Formula & Space group & Case & Method & Remark & Result \\
\hline
ordered TiGe0.25Si1.75 & I212121 & - & DFT (r2SCAN) & - & thermal expansion at 300 K (a) 11.1 ppm/K; thermal expansion at 300 K (b) 7.8 ppm/K; thermal expansion at 300 K (c) 10.6 ppm/K \\
TaO2 & I41/a & at T = 600 K & DFT (r2SCAN) & - & lattice thermal conductivity 4.5 W/(m K); isotopically pure lattice thermal conductivity 4.5 W/(m K); lattice thermal conductivity in 100 nm grains 3.5 W/(m K); lattice thermal diffusivity 1.4 mm²/s; isochoric heat capacity 3.29 MJ/(m³ K); heat capacity weighted anharmonic linewidth percent of frequency 3.9 \\
AgInSeS & Cc & - & r²SCAN+SOC & The undoped crystal's own electrons and holes change the coefficient by 10 μV/K or more up to 10¹⁹ per cm³ at 900 K, and the second set's often at heavier doping and lower temperature too. Those values, of which some even have their sign reversed, hang on the gap, and on giving electrons and holes the same relaxation time. r2SCAN usually makes a gap too narrow. HSE06 gives these bands a gap of 1.22 eV & undoped conductivity over relaxation time (600 K) 0.0071 ×10¹⁸ per Ω m s; undoped conductivity over relaxation time (900 K) 0.12 ×10¹⁸ per Ω m s \\
InPO4·H2O & P-1 & - & DFT (r2SCAN) & - & rms displacement along one axis at 0 K (In) 0.034 Å; rms displacement along one axis at 0 K (H) 0.139 Å; rms displacement along one axis at 0 K (P) 0.040 Å; rms displacement along one axis at 0 K (O) 0.061 Å \\
chalcopyrite AgInS2 & - & p-type carriers & HSE06+SOC & - & Seebeck coefficient at 900 K (doping 1e+18 per cm³) 727 μV/K; Seebeck coefficient at 900 K (doping 1e+19 per cm³) 529 μV/K; Seebeck coefficient at 900 K (doping 1e+20 per cm³) 336 μV/K; Seebeck coefficient at 900 K (doping 1e+21 per cm³) 164 μV/K \\
Sc3S & Cmcm & - & DFT (r2SCAN) & - & mean linear thermal expansion at 300 K 12.4 ppm/K; fully quasi harmonic thermal expansion at 300 K 13.1 ppm/K; electrons part of thermal expansion 0.1 ppm/K; mean Gruneisen parameter at 300 K 1.36; thermal pressure at 300 K 2.6 MPa/K; zero point swelling 0.57 % of volume \\
CaCoOS & P63mc & at T = 300 K & DFT (r2SCAN) & - & frequency below which heat is carried (50%) 79 cm-1; frequency below which heat is carried (90%) 177 cm-1 \\
Ba3LaInSe6 & R-3c & - & r²SCAN+rVV10 & - & mean phonon frequency (Ba) 82 cm-1; mean phonon frequency (La) 110 cm-1; mean phonon frequency (In) 113 cm-1; mean phonon frequency (Se) 122 cm-1 \\
MgFeCrO4 & P4122 & at T = 600 K & r²SCAN+U & - & frequency below which heat is carried (50%) 76 cm-1; frequency below which heat is carried (90%) 139 cm-1 \\
Er2O2(CN2) & P-3m1 & at T = 600 K & DFT (r2SCAN) & - & cubic forces at classical thermal displacements percent of harmonic 22; four phonon percent of heat carrying phonons scattering 19; tunnelling percent of conductivity 10 \\
HfZr2Pd4Sb4 & I-42m & conduction electrons & HSE06+SOC & - & highest power factor over relaxation time (with a coefficient of at least 100 microvolt per K, 300 K) 8.4 ×10¹⁰ W/(m K² s) \\
NbSb2 & C2/m & electrons & HSE06+SOC & - & Seebeck coefficient at 300 K (doping 1e+18 per cm³) -13 μV/K; Seebeck coefficient at 300 K (doping 1e+19 per cm³) -16 μV/K; Seebeck coefficient at 300 K (doping 1e+20 per cm³) -44 μV/K; Seebeck coefficient at 300 K (doping 1e+21 per cm³) -25 μV/K \\
C4H14F5InN2 & Ibam & - & r²SCAN+rVV10 & - & highest phonon frequency 3495 cm-1; highest longitudinal phonon frequency at gamma 3495 cm-1 \\
YTaB4 & P6/mmm & - & PBEsol+SOC & - & electron phonon coupling lambda 0.19; three lowest branches share of lambda 31 %; superconducting temperature 0.00 K; superconducting temperature anisotropic 0.00 K; Sommerfeld coefficient with phonon enhancement 2.4 mJ/(K² mol of formula units); states of both spins at Fermi level 0.14 per eV per atom \\
NaSrP & P-62m & p-type carriers & HSE06+SOC & - & highest power factor over relaxation time (300 K) 10 ×10¹⁰ W/(m K² s); highest power factor over relaxation time (600 K) 29 ×10¹⁰ W/(m K² s); highest power factor over relaxation time (900 K) 45 ×10¹⁰ W/(m K² s) \\
Ca2N2F & C2/c & at 600 K & DFT (r2SCAN) & metallic, and in good metals electrons carry most of the heat; the lattice part leaves out scattering by electrons, so may be too high & lattice thermal conductivity within one 100 nm grain (a) 2.6 W/(m K); lattice thermal conductivity within one 100 nm grain (b) 3.0 W/(m K); lattice thermal conductivity within one 100 nm grain (c) 3.9 W/(m K) \\